wurtzite GaN with 16.7% Lu on the cation sublattice, (0001) film, ε_xx = ε_yy = -3%, single SQS cell (Ga40Lu8N48), single ferroelectric domain by r²SCAN (remark: not checked against measurements) -> elastic stiffness coefficient c11 (Voigt notation) 335 GPa, elastic stiffness coefficient c12 (Voigt notation) 163 GPa, elastic stiffness coefficient c13 (Voigt notation) 124 GPa, elastic stiffness coefficient c33 (Voigt notation) 356 GPa, elastic stiffness coefficient c44 (Voigt notation) 69 GPa
polar orthorhombic HfO2 (space group 29) with cation-site Dy at 12.5% and compensating O vacancies on 3.12% of the O sublattice, fully relaxed, one Hf28Dy4O62 special quasirandom structure (SQS), single-domain, x_1 along the long axis and x_3 along P, with P referenced to fluorite by HSE (remark: not checked against measurements) -> elastic stiffness coefficient c11 (Voigt notation) 324 GPa, elastic stiffness coefficient c22 (Voigt notation) 386 GPa, elastic stiffness coefficient c33 (Voigt notation) 390 GPa, elastic stiffness coefficient c23 (Voigt notation) 130 GPa, elastic stiffness coefficient c13 (Voigt notation) 102 GPa, elastic stiffness coefficient c12 (Voigt notation) 135 GPa
wurtzite AlN with 16.7% Cr on the cation sublattice, 0 GPa, Al40Cr8N48 quasirandom supercell, single configuration, one polar domain by r2SCAN+rVV10 (remark: not checked against measurements; the gap is narrow, which makes responses unsure) -> elastic stiffness coefficient c11 (Voigt notation) 327 GPa, elastic stiffness coefficient c12 (Voigt notation) 190 GPa, elastic stiffness coefficient c13 (Voigt notation) 135 GPa, elastic stiffness coefficient c33 (Voigt notation) 286 GPa, elastic stiffness coefficient c44 (Voigt notation) 108 GPa
wurtzite AlN with 8.33% B on the cation sublattice, (0001) film, ε_xx = ε_yy = +2%, single SQS cell (Al44B4N48), single ferroelectric domain by r²SCAN (remark: not checked against measurements) -> elastic stiffness coefficient c11 (Voigt notation) 379 GPa, elastic stiffness coefficient c12 (Voigt notation) 111 GPa, elastic stiffness coefficient c13 (Voigt notation) 108 GPa, elastic stiffness coefficient c33 (Voigt notation) 339 GPa, elastic stiffness coefficient c44 (Voigt notation) 133 GPa
wurtzite GaN co-doped with Ca (4.17% of cation sites) and Ta (2.08% of cation sites), 0 GPa, Ga45Ca2TaN48 quasirandom supercell, single configuration, one polar domain by r2SCAN+rVV10 (remark: not checked against measurements) -> elastic stiffness coefficient c11 (Voigt notation) 335 GPa, elastic stiffness coefficient c12 (Voigt notation) 134 GPa, elastic stiffness coefficient c13 (Voigt notation) 104 GPa, elastic stiffness coefficient c33 (Voigt notation) 356 GPa, elastic stiffness coefficient c44 (Voigt notation) 88 GPa
wurtzite Al0.75Sc0.25N with 8.33% B on the cation sublattice, (0001) film, ε_xx = ε_yy = -3%, single SQS cell (Al32Sc12B4N48), single ferroelectric domain by GGA-PBEsol (remark: not checked against measurements) -> elastic stiffness coefficient c11 (Voigt notation) 308 GPa, elastic stiffness coefficient c12 (Voigt notation) 155 GPa, elastic stiffness coefficient c13 (Voigt notation) 123 GPa, elastic stiffness coefficient c33 (Voigt notation) 291 GPa, elastic stiffness coefficient c44 (Voigt notation) 73 GPa
B4 Ga0.75Sc0.25N with 2.08% cation deficiency and 2.08% nitrogen deficiency in the form of charge-compensating vacancies, 0 GPa, Ga35Sc12N47 quasirandom supercell, single configuration, one polar domain by LDA (remark: not checked against measurements) -> elastic stiffness coefficient c11 (Voigt notation) 272 GPa, elastic stiffness coefficient c12 (Voigt notation) 132 GPa, elastic stiffness coefficient c13 (Voigt notation) 108 GPa, elastic stiffness coefficient c33 (Voigt notation) 253 GPa, elastic stiffness coefficient c44 (Voigt notation) 70 GPa
wurtzite AlN with 33.3% Y on the cation sublattice, (0001) film, ε_xx = ε_yy = +1%, single SQS cell (Al32Y16N48), single ferroelectric domain by LDA (remark: not checked against measurements) -> elastic stiffness coefficient c11 (Voigt notation) 250 GPa, elastic stiffness coefficient c12 (Voigt notation) 133 GPa, elastic stiffness coefficient c13 (Voigt notation) 123 GPa, elastic stiffness coefficient c33 (Voigt notation) 208 GPa, elastic stiffness coefficient c44 (Voigt notation) 82 GPa
wurtzite AlN with 50% Sc on the cation sublattice, (0001) film, ε_xx = ε_yy = +2%, single SQS cell (Al24Sc24N48), single ferroelectric domain by r²SCAN (remark: not checked against measurements) -> elastic stiffness coefficient c11 (Voigt notation) 276 GPa, elastic stiffness coefficient c12 (Voigt notation) 159 GPa, elastic stiffness coefficient c13 (Voigt notation) 134 GPa, elastic stiffness coefficient c33 (Voigt notation) 111 GPa, elastic stiffness coefficient c44 (Voigt notation) 132 GPa
polar orthorhombic ZrO2 (space group 29) with cation-site Ga at 6.25% and compensating O vacancies on 1.56% of the O sublattice, coherently strained (111) film, +2% biaxial, disorder represented by one Zr30Ga2O63 quasirandom cell, single ferroelectric domain, 1-axis long, 3-axis parallel to the fluorite-referenced polarization by r2SCAN+rVV10 (remark: not checked against measurements) -> elastic stiffness coefficient c11 (Voigt notation) 258 GPa, elastic stiffness coefficient c22 (Voigt notation) 345 GPa, elastic stiffness coefficient c33 (Voigt notation) 370 GPa, elastic stiffness coefficient c23 (Voigt notation) 114 GPa, elastic stiffness coefficient c13 (Voigt notation) 72 GPa, elastic stiffness coefficient c12 (Voigt notation) 85 GPa
wurtzite GaN with Y on 8.33% of the cation sites, (0001) film at -3% biaxial strain, one quasi-random Ga44Y4N48 cell, single domain by LDA (remark: not checked against measurements) -> elastic stiffness coefficient c11 (Voigt notation) 359 GPa, elastic stiffness coefficient c12 (Voigt notation) 174 GPa, elastic stiffness coefficient c13 (Voigt notation) 130 GPa, elastic stiffness coefficient c33 (Voigt notation) 398 GPa, elastic stiffness coefficient c44 (Voigt notation) 74 GPa
wurtzite AlN with Mg on 16.7% of the cation sites and Ti on 16.7% of the cation sites, stress-free, one quasi-random Al32Mg8Ti8N48 cell, single domain by r2SCAN+rVV10 (remark: not checked against measurements) -> elastic stiffness coefficient c11 (Voigt notation) 332 GPa, elastic stiffness coefficient c12 (Voigt notation) 140 GPa, elastic stiffness coefficient c13 (Voigt notation) 121 GPa, elastic stiffness coefficient c33 (Voigt notation) 259 GPa, elastic stiffness coefficient c44 (Voigt notation) 102 GPa
polar orthorhombic (Pca21) HfO2 with La on 6.25% of the cation sites and compensating vacancies on 1.56% of the O sites, (001) film at +2% biaxial strain, one quasi-random Hf30La2O63 cell, single domain, axis 1 the long one and 3 along the polarization as counted from fluorite by r²SCAN (remark: not checked against measurements) -> elastic stiffness coefficient c11 (Voigt notation) 145 GPa, elastic stiffness coefficient c22 (Voigt notation) 334 GPa, elastic stiffness coefficient c33 (Voigt notation) 334 GPa, elastic stiffness coefficient c23 (Voigt notation) 96 GPa, elastic stiffness coefficient c13 (Voigt notation) 35 GPa, elastic stiffness coefficient c12 (Voigt notation) 38 GPa
polar Pca2₁ ZrO2 with cation-site fractions of 12.5% Lu and 12.5% Ta, fully relaxed, one Zr24Lu4Ta4O64 special quasirandom structure (SQS), single-domain, x_1 along the long axis and x_3 along P, with P referenced to fluorite by LDA (remark: not checked against measurements) -> elastic stiffness coefficient c11 (Voigt notation) 389 GPa, elastic stiffness coefficient c22 (Voigt notation) 386 GPa, elastic stiffness coefficient c33 (Voigt notation) 362 GPa, elastic stiffness coefficient c23 (Voigt notation) 131 GPa, elastic stiffness coefficient c13 (Voigt notation) 124 GPa, elastic stiffness coefficient c12 (Voigt notation) 160 GPa
polar orthorhombic (Pca21) ZrO2, (001) film at +1% biaxial strain, single domain, axis 1 the long one and 3 along the polarization as counted from fluorite by r2SCAN+rVV10 (remark: not checked against measurements) -> elastic stiffness coefficient c11 (Voigt notation) 327 GPa, elastic stiffness coefficient c22 (Voigt notation) 378 GPa, elastic stiffness coefficient c33 (Voigt notation) 359 GPa, elastic stiffness coefficient c23 (Voigt notation) 116 GPa, elastic stiffness coefficient c13 (Voigt notation) 92 GPa, elastic stiffness coefficient c12 (Voigt notation) 116 GPa
Sn-doped polar orthorhombic (Pca2_1) Hf0.5Zr0.5O2 with Sn on 6.25% of the cation sites and uncompensated vacancies on 1.56% of the O sites, fully relaxed, one Hf15Zr15Sn2O63 special quasirandom structure (SQS), single-domain, x_1 along the long axis and x_3 along P, with P referenced to fluorite by r2SCAN+rVV10 (remark: not checked against measurements) -> elastic stiffness coefficient c11 (Voigt notation) 353 GPa, elastic stiffness coefficient c22 (Voigt notation) 376 GPa, elastic stiffness coefficient c33 (Voigt notation) 372 GPa, elastic stiffness coefficient c23 (Voigt notation) 121 GPa, elastic stiffness coefficient c13 (Voigt notation) 98 GPa, elastic stiffness coefficient c12 (Voigt notation) 131 GPa
polar orthorhombic Hf0.5Zr0.5O2 (space group 29) with cation-site Mg at 6.25% and compensating O vacancies on 3.12% of the O sublattice, coherently strained (001) film, 0% biaxial, disorder represented by one Hf15Zr15Mg2O62 quasirandom cell, single ferroelectric domain, 1-axis long, 3-axis parallel to the fluorite-referenced polarization by r2SCAN+rVV10 (remark: not checked against measurements) -> elastic stiffness coefficient c11 (Voigt notation) 349 GPa, elastic stiffness coefficient c22 (Voigt notation) 386 GPa, elastic stiffness coefficient c33 (Voigt notation) 394 GPa, elastic stiffness coefficient c23 (Voigt notation) 132 GPa, elastic stiffness coefficient c13 (Voigt notation) 107 GPa, elastic stiffness coefficient c12 (Voigt notation) 141 GPa
wurtzite Al0.67Sc0.33N with In on 12.5% of the cation sites, stress-free, one quasi-random Al26Sc16In6N48 cell, single domain by LDA (remark: not checked against measurements) -> elastic stiffness coefficient c11 (Voigt notation) 288 GPa, elastic stiffness coefficient c12 (Voigt notation) 152 GPa, elastic stiffness coefficient c13 (Voigt notation) 135 GPa, elastic stiffness coefficient c33 (Voigt notation) 195 GPa, elastic stiffness coefficient c44 (Voigt notation) 89 GPa
wurtzite polymorph of Al0.75Sc0.25N with As substituting for 4.17 of every 100 anions, 0 GPa, Al36Sc12N46As2 quasirandom supercell, single configuration, one polar domain by r²SCAN (remark: not checked against measurements) -> elastic stiffness coefficient c11 (Voigt notation) 315 GPa, elastic stiffness coefficient c12 (Voigt notation) 141 GPa, elastic stiffness coefficient c13 (Voigt notation) 115 GPa, elastic stiffness coefficient c33 (Voigt notation) 267 GPa, elastic stiffness coefficient c44 (Voigt notation) 98 GPa
polar orthorhombic (Pca21) HfO2 with Y on 12.5% of the cation sites and compensating vacancies on 3.12% of the O sites, (001) film at 0% biaxial strain, one quasi-random Hf28Y4O62 cell, single domain, axis 1 the long one and 3 along the polarization as counted from fluorite by r2SCAN+rVV10 (remark: not checked against measurements) -> elastic stiffness coefficient c11 (Voigt notation) 352 GPa, elastic stiffness coefficient c22 (Voigt notation) 386 GPa, elastic stiffness coefficient c33 (Voigt notation) 391 GPa, elastic stiffness coefficient c23 (Voigt notation) 134 GPa, elastic stiffness coefficient c13 (Voigt notation) 118 GPa, elastic stiffness coefficient c12 (Voigt notation) 150 GPa
wurtzite Al0.67Sc0.33N with Gd on 16.7% of the cation sites, stress-free, one quasi-random Al24Sc16Gd8N48 cell, single domain by GGA-PBEsol (remark: not checked against measurements) -> elastic stiffness coefficient c11 (Voigt notation) 239 GPa, elastic stiffness coefficient c12 (Voigt notation) 143 GPa, elastic stiffness coefficient c13 (Voigt notation) 126 GPa, elastic stiffness coefficient c33 (Voigt notation) 158 GPa, elastic stiffness coefficient c44 (Voigt notation) 86 GPa
Ca/O co-substituted wurtzite AlN (4.17% of cation sites Ca, 4.17% of anion sites O), 0 GPa, Al46Ca2N46O2 quasirandom supercell, single configuration, one polar domain by r²SCAN (remark: not checked against measurements) -> elastic stiffness coefficient c11 (Voigt notation) 378 GPa, elastic stiffness coefficient c12 (Voigt notation) 137 GPa, elastic stiffness coefficient c13 (Voigt notation) 108 GPa, elastic stiffness coefficient c33 (Voigt notation) 348 GPa, elastic stiffness coefficient c44 (Voigt notation) 114 GPa
polar Pca2₁ HfO2 with cation-site fractions of 3.12% Y and 3.12% Ta, fully relaxed, one Hf30YTaO64 special quasirandom structure (SQS), single-domain, x_1 along the long axis and x_3 along P, with P referenced to fluorite by HSE (remark: not checked against measurements) -> elastic stiffness coefficient c11 (Voigt notation) 369 GPa, elastic stiffness coefficient c22 (Voigt notation) 418 GPa, elastic stiffness coefficient c33 (Voigt notation) 409 GPa, elastic stiffness coefficient c23 (Voigt notation) 132 GPa, elastic stiffness coefficient c13 (Voigt notation) 104 GPa, elastic stiffness coefficient c12 (Voigt notation) 141 GPa
wurtzite ZnO with 8.33% Be on the cation sublattice, 0 GPa, Zn44Be4O48 quasirandom supercell, single configuration, one polar domain by r²SCAN (remark: not checked against measurements) -> elastic stiffness coefficient c11 (Voigt notation) 219 GPa, elastic stiffness coefficient c12 (Voigt notation) 128 GPa, elastic stiffness coefficient c13 (Voigt notation) 113 GPa, elastic stiffness coefficient c33 (Voigt notation) 232 GPa, elastic stiffness coefficient c44 (Voigt notation) 43 GPa